Calculated properties

r2SCAN+rVV10 run on bare m-ZrO2(001) in a rearranged geometry after 1:2 exchange of oxygen for fluorine at 5.6 O sites/nm², 1.07 nm² cell finished: vacuum level offset between the modified and unmodified surfaces (modified minus unmodified), referenced to the bulk-like region of the slab = 0.79 eV
rev-vdW-DF2 run on Ru(0001), with a quarter layer of O in hcp hollows (2×2), band of the C-C stretch of CH3 bonded to C (2 modes per cell) at the reacting site after the step ZnEt2 → ZnEt* + Et*, 1.0 nm² cell (remark: the product may have lower forms) finished: average interatomic distance in the bonds that stretch = 1.524 Å
LAK on r2SCAN geometries run on amorphous InGaZnO4 of low density (5.53 g/cm³), Zn atom (neighbours O at 1.93, 2.02, 2.02 and 2.27 Å; H at 1.88 Å; nearest metal Zn at 2.96 Å; 1.88 Å from the defect) at an O vacancy with one H 2.3 Å away (charge 0; as H on metal; the missing O was bonded to 1 Ga and 2 Zn; the metals nearest to the vacant site are Ga at 1.6 Å, Zn at 2.0 Å, Zn at 2.7 Å, Ga at 3.0 Å and Ga at 3.7 Å) (remark: a learned potential made the glass; the structure isn't a minimum in HSE06; it may ionize in a larger cell; this form is never the stable one in HSE06) finished: s-orbital spin population in the atom's PAW sphere = 0.004 electrons, p spin population ρp inside the atom's PAW sphere = 0.009 electrons, d spin density integrated over the atom's PAW sphere = 0.012 electrons
PBEsol on r2SCAN geometries run on amorphous Al2O3 between Mo(110) electrodes with 6.2 more O per nm², interstitial H (3.3 Å into the electrode from the electrode's outer plane; nearest its centre are H at 0.0 Å, Mo at 1.9 Å and Mo at 1.9 Å) in a stack (remark: atoms' shifts narrowly missed their lab check; one small model of the interface; the stack has a lower, rebuilt form) finished: mean initial-state Mo 3d core-level shift (CLS) in binding energy due to the defect for 2 atoms at 1.9 Å from its centre (lower in value of 2 inequivalent sets there) = -0.01 eV, change in Mo 3d binding energy on introducing the defect (initial-state model, 2-atom average for the higher-valued of 2 kinds of site 1.9 Å from the defect centre) = 0.02 eV, defect-induced Mo 3d BE shift without final-state effects (mean of 2 atoms 2.7 Å from the defect center) = 0.01 eV, initial-state shift in the 3d binding energy of one molybdenum atom caused by the defect centered 3.0 Å away = 0.02 eV, initial-state shift in the 3d binding energy of one molybdenum atom caused by the defect centered 3.1 Å away = 0.03 eV, defect-induced Mo 3d BE shift without final-state effects (mean of 2 atoms 3.5 Å from the defect center) = 0.01 eV
r2SCAN with HSE06 band edges run on cubic La2O3 [Ia-3], Sb_La center, on the 8a site with 6 O neighbours at a mean 2.45 Å finished: q_max (stable charge states) = 2 e, lower limit of the stable charge states = -2 e
HSE06 ΔSCF on r2SCAN geometries run on GaAs, Sn_Ga-H_i pair, charge 0, atom: Sn with 1 H at 1.83 Å and 4 As at 2.59 to 2.83 Å, part of the defect (remark: such values missed their lab check, which had only other elements; one k-point can split like atoms by about 0.3 eV) finished: Sn 3d core-level binding energy shift relative to substitutional Sn on the Ga site in charge state +1 = -0.73 eV
LDA run on a parallel bilayer of MoSi2N4 in AbBcBbA BcCaCcB stacking, under a vertical pressure of 4 GPa, sites lettered from the bottom, anions in capitals (remark: not checked against measurements) finished: valence band maximum with respect to the top-surface vacuum level = -5.167 eV, energy of the conduction band bottom with the top-side vacuum level set to zero = -3.781 eV
r2SCAN on HSE06 geometries run on β-Ga2O3 [C2/m], As on Ga's site, charge +1, spin 1/2, on the Ga site with 4 O at a mean 1.84 Å, about Cs symmetry, nucleus: Ga with 6 O at 1.92 to 2.11 Å, 3.54 Å from the atom with the most spin, mean of 2 alike (remark: this charge is never the stable one; the isotropic part lacks core polarization; in a test radical the isotropic part was over 25% off the all-electron value) finished: A_iso(⁶⁹Ga) = 64.9 MHz, anisotropic part (A∥ − a_iso)/2 of the ⁶⁹Ga hyperfine interaction = 2.22 MHz
ωB97X-D3(BJ) run on gaseous Ta(CH3)2(PH2)Cl2 finished: permanent dipole moment = 2.04 D
rev-vdW-DF2 run on AlCl3I* → AlCl2I* + Cl*, Al/Cu-terminated θ-CuAl2(101) (remark: this method puts whole depositions too far uphill) finished: reaction energy for separately adsorbed reactants and products = -0.52 eV
r2SCAN run on amorphous GaZnO_x (Ga/Zn = 2/1), O atom (bonded to 3 Ga; 3.81 Å from the defect) at an O vacancy (charge +2; the missing O was bonded to 2 Ga and 1 Zn; nearest metals Zn at 2.6 Å, Zn at 3.0 Å, Ga at 3.1 Å, Ga at 3.2 Å and Ga at 3.6 Å) (remark: such values missed their lab check; a learned potential made the glass) finished: oxygen-17 quadrupolar coupling C_Q = 5.32 MHz, asymmetry ηQ of the quadrupole coupling tensor = 0.79
LAK on r2SCAN geometries run on amorphous multicomponent oxide with In, Ga and Zn cations in a mole ratio of 3:2:1, O atom (bonded to 2 In, 1 Ga and 1 Zn; 3.01 Å from the defect) at an O vacancy holding one H (charge -1; as H on metal; the missing O was bonded to 2 In and 1 Ga; nearest metals Ga at 1.7 Å, In at 1.8 Å, In at 2.2 Å, Ga at 3.1 Å and Ga at 3.4 Å) (remark: such values missed their lab check; a learned potential made the glass; it may ionize in a larger cell; metals trap two of the electrons, and in HSE06 such forms are almost never as stable as charge +1) finished: oxygen-17 quadrupolar coupling C_Q = -2.73 MHz
collision-limit rate theory on r2SCAN-D4//ωB97X-D3(BJ) run on the gas-phase protolysis NiClF + HF → NiF2 + HCl (remark: the same calculation in ωB97M-V missed its lab check on rates; no saddle was found, and the real rate may be far lower) finished: decadic logarithm of an upper limit on the reaction rate constant in cm³ per molecule per second at 100 °C in the high-pressure limit = -16.5, decadic logarithm of an upper limit on the reaction rate constant in cm³ per molecule per second at 200 °C in the high-pressure limit = -14.9, decadic logarithm of an upper limit on the reaction rate constant in cm³ per molecule per second at 300 °C in the high-pressure limit = -13.9, decadic logarithm of an upper limit on the reaction rate constant in cm³ per molecule per second at 400 °C in the high-pressure limit = -13.2
HSE06 ΔSCF on r2SCAN+rVV10 geometries run on α-cristobalite SiO2 (101) with silanol number αOH = 4.9 nm⁻² (single silanols), O atom (in C9H17N2O3Zr; bonded to H and O; donating an H bond to O) of the adsorbed product of the step O-Zr(C5H5)(NMe2)2* + O3 → O-Zr(C5H5)(NMe2)(NMeCH2-OOOH)* (earlier: ZrCp(NMe2)3 binds at O-H and loses NMe2 as HNMe2), coverage 0.61 per nm² (remark: not checked against measurements; the product may have lower forms; less sure, as electrons probably drifted into a level that the hole pulls down) finished: BE(O 1s) − BE(O 1s, O bonded to O in O3 gas) = -2.55 eV
LAK ΔSCF on r2SCAN geometries run on amorphous multicomponent oxide with In, Ga and Zn cations in a mole ratio of 2:1:2, metal with a share of the trapped electrons at interstitial H (charge -1; with two electrons trapped on metals) (remark: not checked against measurements; a learned potential made the glass; most sites may ionize in a larger cell; most sites include a lasting rearrangement of the glass; most sites are probably less stable than at charge +1) finished: Zn 2p binding energy shift scatter (1σ, 13 sites where the selected atom is Zn) = 0.41 eV
PBE0-D3(BJ)/SMD//B3LYP-D4 run on Ge–Ge bond breaking in Ge(OGeH3)3–GeH3 by HF2⁻ in aqueous medium, a molecular model of germanium covered by its native oxide, 3 further explicit waters, etchant at 1 mol/L, associative path (remark: this method missed its lab check; no saddle was found, so a constrained structure stands in for it) finished: Gibbs free energy of TS2 (Ge–Ge bond cleavage) relative to the separated reactants at 25 °C = 146.5 kJ mol⁻¹
HSE06 run on vacant O site near the boundary between Al2O3 and In0.5Ga0.5As(110), 2.3 Å into the amorphous Al2O3 from interface 1, the upper (110) face of In0.5Ga0.5As against Al2O3, total charge +1, reaction: H in the O vacancy → the vacancy + H on a nearby anion (remark: one path at one site in one model; not checked against measurements) finished: forward activation energy = 2.10 eV, activation energy for the reverse reaction, Ea,r = 1.00 eV, reaction energy (negative = exothermic) = 1.10 eV
harmonic transition-state theory on optB88-vdW//rev-vdW-DF2 run on reaction Rh(EtCp)(CO)2* → Rh(EtCp)(CO)* + CO* on Rh(111) precovered with 5.7 NH per nm², 1.57 nm² cell (remark: the same calculation in rev-vdW-DF2 missed its lab check on clean surfaces' barriers; may be too fast, as any rise to the separated fragments isn't counted) finished: base-10 logarithm of the forward reaction rate constant in s⁻¹ at 200 °C = 11.0, base-10 logarithm of the forward reaction rate constant in s⁻¹ at 300 °C = 11.3, base-10 logarithm of the forward reaction rate constant in s⁻¹ at 400 °C = 11.6, common logarithm of the reaction probability per surface collision from the gas phase at 300 °C, layer blocking not included = 0.0
optB86b-vdW on r2SCAN geometries run on cubic RuAl [Pm-3m], Sc_Al center (remark: not checked against measurements) finished: heat of solution of scandium (references: bulk Sc and bulk Al) = 0.20 eV
r2SCAN run on interstitial H near the interface of SiO2 on relaxed Si0.5Ge0.5(001), 1.0 Å into the amorphous SiO2 from interface 2, bonded to 1 Ge + 1 Si at charge +1, bonded to 1 Si at charge -1 (remark: one site in one model; a metastable level in HSE06; the same calculation in HSE06 missed its lab check) finished: Et − Ev (+1/0), Si0.5Ge0.5 = 0.33 eV, Et − Ev (0/-1), Si0.5Ge0.5 = 0.32 eV
r2SCAN on r2SCAN+rVV10 geometries run on bare GaN(10-10), surface N atom (bonded to 3 Ga, and to C of the adsorbate; level with the adsorbate-free surface's top heavy atom) beside intact adsorbed CO, coverage 1.01 per nm² finished: Q_Bader of N (ground state) = -1.52 e, Q_Bader of N (final state, incl. core-hole charge) = -1.31 e
r2SCAN + harmonic transition-state theory run on interface-adjacent O vacancy for o-HfO2(100) on a-SiO2, 0.7 Å into the orthorhombic HfO2 from interface 1, total charge +2, reaction: H in the O vacancy + H on a nearby anion → the vacancy + H2 (remark: one path at one site in one model; only H's modes are counted; no tunnelling; not checked against measurements) finished: forward-rate isotope ratio, H over D, at T = 125 °C = 3.1, forward-rate isotope ratio, H over D, at T = 400 °C = 2.2, reverse-rate isotope ratio, H over D, at T = 125 °C = 2.4, reverse-rate isotope ratio, H over D, at T = 400 °C = 2.0
TASK on r2SCAN geometries run on GaAlAs2 (P-4m2) with O on 3.12% of the As sites (6.8×10²⁰ cm⁻³), ordered alloy, periodic array of neutral dopants, at the undoped r2SCAN lattice, site symmetry m, no spin-orbit coupling (remark: not checked against measurements; another form is close in energy, and other methods may prefer it) finished: total magnetic moment per dopant = 1 Bohr magnetons, local spin moment m_O = 0.04 Bohr magnetons, contribution of O's neighbours to the magnetic moment = 0.32 Bohr magnetons
PBEsol on HSE06 geometries run on theta-Al2O3, Hf_Al-H_i pair, charge -1, spin 1/2, on the Al site with 6 O at a mean 1.93 Å, about Cs symmetry, nucleus: O with 3 Al at 1.79 Å, 3.27 Å from the atom with the most spin finished: Fermi contact hyperfine coupling a_iso of ¹⁷O = -6.52 MHz, A_dip(¹⁷O) (A∥ = A_iso + 2A_dip) = -1.66 MHz, quadrupolar coupling constant χ of oxygen-17 = 2.73 MHz, Voronoi spin population of the atom = 0.010 electrons
r2SCAN on r2SCAN+rVV10 geometries run on clean MgO(100), intact adsorbed Ru(EtCp)2, coverage 0.71 per nm² finished: vacuum level with the adsorbate relative to that of the adsorbate-free surface = -0.13 eV
DD-PBE0 on HSE06 geometries run on cubic C [Fd-3m], substitutional vanadium dopant, charge 0, spin 1/2, about D2d symmetry, nucleus: C with 4 C at 1.54 to 1.56 Å, 2.97 Å from the atom with the most spin, mean of 4 alike finished: isotropic ¹³C hyperfine coupling constant = -1.19 MHz, dipolar ¹³C hyperfine coupling constant T (A∥ = a_iso + 2T) = 0.70 MHz, Voronoi spin population of the atom = -0.001 electrons
HSE06 on r2SCAN+rVV10 geometries run on scandium-doped ZrO2, antipolar orthorhombic phase (Pbca), 12.5% of cation sites doped, 3.12% of oxygen sites vacant as compensation, clamped to the polar phase's (001) plane at 0% biaxial strain, in its own lowest orientation, one quasi-random Zr28Sc4O62 cell (remark: not checked against measurements) finished: ΔE relative to the polar Pca2_1 film = 3.4 meV per formula unit
rev-vdW-DF2 run on Si0.5Ge0.5(100) bearing OH at the Si end and H at the Ge end of each dimer, zigzagging along the dimer row, band of the antisymmetric deformation of CH3 bonded to Si (6 modes per cell) at the reacting site after the step O-H* + SiMe3(NMe2) → O-SiMe3* + HNMe2, 1.2 nm² cell (remark: not checked against measurements; one random arrangement of the alloy; the product may have lower forms) finished: out-of-plane IR intensity per cell = 11 km/mol
ωB97M-V//ωB97X-D3(BJ) run on gaseous Sc(vinyl)3, name: trivinylscandium (remark: not checked against measurements) finished: vertical ionisation energy (VIE) = 9.07 eV, first adiabatic ionization energy (cation relaxes to a rearranged structure) = 5.38 eV, adiabatic electron affinity (rearranged anion) = 0.22 eV, anion VDE (rearranged anion structure) = 0.81 eV
r2SCAN run on hydrogen interstitial defect in a-In-Sn-O, In/Sn = 9/1, charge +1, as a hydroxyl whose O is bonded to In at 2.19 Å, In at 2.29 Å, In at 2.30 Å, with the next O 2.15 Å from H (remark: a learned potential made the glass; this method's wavenumbers just missed their lab check) finished: harmonic O-H stretching frequency = 3588 cm⁻¹, O–H distance = 0.973 Å, Bader charge on H = 0.56 e
binary-encounter-Bethe (BEB) theory on Hartree-Fock orbitals with an ωB97M-V threshold run on gaseous W(PF3)4, name: tetrakis(trifluorophosphine)tungsten (remark: not checked against measurements) finished: total electron-impact ionization cross section at 10 eV = 0.488 Å², total electron-impact ionization cross section at 12 eV = 1.44 Å², total electron-impact ionization cross section at 15 eV = 2.74 Å², total electron-impact ionization cross section at 20 eV = 5.21 Å², total electron-impact ionization cross section at 30 eV = 12.2 Å², total electron-impact ionization cross section at 50 eV = 20.1 Å²
HSE06 run on cubic MgZn7Se8 [F-43m], Sn_Mg center, an ordered alloy (remark: a further charge may be stable) finished: q_max (stable charge states) = 2 e, lower limit of the stable charge states = 0.00 e